Calculated properties

The band of the bend of SiH bonded to three Ge (2 modes per cell) at the reacting site before the step Si-H* + Hf(NEtMe)4 → Si-Hf(NEtMe)3* + HNEtMe on Si0.5Ge0.5(100)-(2×1), with one H on each dimer atom (1.2 nm² cell) was studied in DFT (PBEsol) (remark: not checked against measurements; one random arrangement of the alloy; rough, from few k-points), where its IR band intensity per simulation cell (sum over both field directions parallel to the surface) equals 880 km/mol.
Within DFT (PBEsol), the band of the Si-O stretch of OH bonded to Si (mixed with the bend of OH bonded to Si; motion of the slab's own bonds; the highest in wavenumber of 3 such; one mode per cell) at the reacting site after the step O-H* + SiMe3Cl → O-SiMe3* + HCl on a-SiO2 with 4.1 surface OH sites per nm² (A_cell = 1.5 nm²) (remark: not checked against measurements; one small patch, and a learned potential made the glass; the product may have lower forms; rough, from few k-points) is found to have an IR band intensity per simulation cell (sum over both field directions parallel to the surface) of 5.3 km/mol.
The band of the skeletal bend at N bonded to two C and Si (mixed with the motion of the slab's own bonds; the higher in wavenumber of 2 such; one mode per cell) at the reacting site after the step Hf(NEtMe)4 → Hf(NEtMe)3* + NEtMe* on clean p(2×2)-reconstructed Si(100) surface with asymmetric dimers (A_cell = 1.2 nm²) was studied in r2SCAN+rVV10 (remark: not checked against measurements; the product may have lower forms; less sure, as it couples to atoms that were held), where its IR intensity per cell from the dynamic dipole normal to the surface equals 0.5 km/mol.
Within DFT (PBEsol), the band of the bend of OH bonded to two Zn (the lower in wavenumber of 2 such; one mode per cell) at the reacting site after the step O-H* + HfCl4 → O-HfCl3* + HCl on amorphous InGaZnO4 with 6.9 OH per nm² (1.2 nm² cell) (remark: not checked against measurements; one small patch, and a learned potential made the glass; the product may have lower forms) is found to have an IR intensity per cell from the dynamic dipole normal to the surface of 0.0 km/mol.
The band of the antisymmetric N-H stretch of NH2 bonded to Si (one mode per cell) at the reacting site after the step N-H* + Hf(NMe2)4 → N-Hf(NMe2)3* + HNMe2 on β-Si3N4(0001) with 6.0 NH2/nm² and 6.0 NH/nm² (A_cell = 1.5 nm²) was studied in DFT (PBEsol) (remark: not checked against measurements; the product may have lower forms), where its IR intensity per cell from the dynamic dipole normal to the surface equals 0.3 km/mol.
Within rev-vdW-DF2, the band of the bend of CH bonded to two C and two Mo (mixed with the C-C stretch of CH bonded to two C and two Mo; the highest in wavenumber of 5 such; one mode per cell) at the reacting site after the step C5H5* → C5H4* + H* (earlier: Cp is adsorbed alone) on Mo(110) with no preadsorbed species (A_cell = 1.1 nm²) (remark: not checked against measurements; the product may have lower forms) is found to have an IR intensity per cell from the dynamic dipole normal to the surface of 0.0 km/mol.